{"compound": "tetragonal Hf3TaC4", "space_group": "I4/mmm", "method": "r2SCAN", "formation energy [eV/atom]": -1.07}
{"compound": "orthorhombic Nb4TeS", "space_group": "Imma", "method": "rVV10", "formation energy [eV/atom]": -0.48}
{"compound": "rhombohedral MgZn4Se3Te2", "space_group": "R3m", "method": "PBEsol", "formation energy [eV/atom]": -0.64}
{"compound": "tetragonal Nb2In", "space_group": "I4/mmm", "method": "PET-OMat-S (machine-learned potential)", "formation energy [eV/atom]": 0.02}
{"compound": "monoclinic SbPTeSe2", "space_group": "Cm", "method": "vdW-DF3-opt2", "remark": "doubtful: it includes the strain energy of another functional's geometry", "formation energy [eV/atom]": -0.04}
{"compound": "monoclinic indium antimonate", "space_group": "C2/m", "method": "optB88-vdW", "remark": "doubtful: it includes the strain energy of another functional's geometry", "formation energy [eV/atom]": -1.56}
{"compound": "monoclinic Zr4TiV3As4", "space_group": "C2/m", "method": "PET-MAD-S 1.6 (machine-learned potential)", "formation energy [eV/atom]": -1.01}
{"compound": "trigonal Hf3CN2", "space_group": "P-3m1", "method": "LDA", "formation energy [eV/atom]": -1.86}
{"compound": "orthorhombic MgZn3Te4", "space_group": "Pmm2", "method": "r2SCAN", "formation energy [eV/atom]": -0.68}
{"compound": "orthorhombic AgSbSn", "space_group": "Amm2", "method": "optB86b-vdW", "remark": "doubtful: it includes the strain energy of another functional's geometry", "formation energy [eV/atom]": 0.08}
{"compound": "rhombohedral SrNiCu2", "space_group": "R-3m", "method": "mBEEF", "formation energy [eV/atom]": -0.07}
{"compound": "infinite-layer CaCuO2", "method": "r2SCAN", "formation energy [eV/atom]": -2.00}
{"compound": "Mo2GaC MAX phase", "space_group": "P63/mmc", "method": "HSE06", "formation energy [eV/atom]": -0.15}
{"compound": "tetragonal Y3Ru2Au", "space_group": "P4/mmm", "method": "PBEsol", "formation energy [eV/atom]": -0.50}
{"compound": "tetragonal PbCd3Se4", "space_group": "I-42m", "method": "LDA", "formation energy [eV/atom]": -0.44}
{"compound": "rhombohedral Hg3ZnSe4", "space_group": "R3m", "method": "r2SCAN+D3(BJ)-ATM", "formation energy [eV/atom]": -0.37}
{"compound": "MgPb2Sn2Te5", "space_group": "Imm2", "method": "MACE-MPA-0 (machine-learned potential)", "formation energy [eV/atom]": -0.45}
{"compound": "Bi3SbTe6", "space_group": "Pm", "method": "rVV10", "formation energy [eV/atom]": -0.20}
{"compound": "orthorhombic CaSnPbTe3", "space_group": "Imm2", "method": "r2SCAN", "formation energy [eV/atom]": -0.88}
{"compound": "cubic Ba2AsTaO6", "space_group": "Fm-3m", "method": "WC", "remark": "doubtful: it includes the strain energy of another functional's geometry", "formation energy [eV/atom]": -2.55}
{"compound": "trigonal Sc2InN3", "space_group": "P-3m1", "method": "RPA@r2SCAN", "formation energy [eV/atom]": -1.34}
{"compound": "rhombohedral In2GaAl2Sb5", "space_group": "R3m", "method": "r2SCAN+D3(BJ)-ATM", "formation energy [eV/atom]": -0.20}
{"compound": "Na2ZnSnSeS3", "space_group": "Cm", "method": "PET-OMat-S (machine-learned potential)", "formation energy [eV/atom]": -0.78}
{"compound": "orthorhombic V6B3C", "space_group": "Amm2", "method": "r2SCAN+SOC", "formation energy [eV/atom]": -0.75}
{"compound": "K2CaI2Br2", "space_group": "Cm", "method": "SevenNet-l3i5+D3(BJ) (machine-learned potential)", "formation energy [eV/atom]": -1.97}
{"compound": "tetragonal Mn3AuN", "space_group": "P-4m2", "method": "HSE06", "formation energy [eV/atom]": -0.42}
{"compound": "monoclinic Y2AlGaN4", "space_group": "C2/m", "method": "RPA@r2SCAN", "formation energy [eV/atom]": -1.19}
{"compound": "fluorite-type barium dibromide", "space_group": "Fm-3m", "method": "optB88-vdW", "remark": "doubtful: it includes the strain energy of another functional's geometry", "formation energy [eV/atom]": -2.61, "experimental value": "BaBr2 (Pnma): formation enthalpy -757.3 kJ/mol, or -2.616 eV/atom (298 K)"}
{"compound": "trigonal GaAl3As4", "space_group": "P-3m1", "method": "r2SCAN", "formation energy [eV/atom]": -0.23}
{"compound": "monoclinic Sr2RuCdO6", "space_group": "C2/m", "method": "MACE-MPA-0 (machine-learned potential)", "formation energy [eV/atom]": -1.91}
{"compound": "rhombohedral B7N6P", "space_group": "R3m", "method": "PET-OMat-S (machine-learned potential)", "formation energy [eV/atom]": -0.92}
{"compound": "monoclinic Mg2Cd3Se2S3", "space_group": "Cm", "method": "AM05", "remark": "doubtful: it includes the strain energy of another functional's geometry", "formation energy [eV/atom]": -0.85}